Simulation summary

Compound & System & Theory & Remark & Core-level Hf 4f7/2 binding-energy shift (relative to the substrate's own line) [eV] & Final-state (screening) part of the Hf 4f7/2 shift (relative to the substrate's own line) [eV] \\
\hline
clean m-HfO2(001) & surface Hf atom (bonded to 6 O; 0.9 Å below the adsorbate-free surface's top heavy atom) beside intact adsorbed Ru(EtCp)2, θ = 0.95 nm⁻² & r²SCAN ΔSCF on r²SCAN+rVV10 geometries & its lab check passed, but had no case like this; the surface is metastable, as it has a lower form; partly dissociated, with a bond stretched by over 18%; a bond of the surface opens; less sure, as electrons probably drifted into a level that the hole pulls down; less sure for a transition metal in a compound & -0.15 & -0.04 \\